formula, space group, method, remark, mixing energy relative to AgBr and LiBr in the Fm-3m structure [meV per atom]
Li3AgBr4, "Pm-3m, cubic", PBE, doubtful: it includes the strain energy of another functional's geometry, 14.71